Calculated properties

Calculations on a surface Ta atom (bonded to H and 5 N; 0.5 Å below the adsorbate-free surface's top heavy atom) beside adsorbed atomic H on TaN(100) (cubic, clean, distorted) (surface coverage 0.65 nm⁻²) with r2SCAN+rVV10 (remark: the thin slab distorts; the surface is metastable, as it has a lower form) yield a Ta–H bond length of 1.79 Å, a shortest Ta–N bond of 2.18 Å and a maximum bond distance r_max(Ta–N) of 2.36 Å.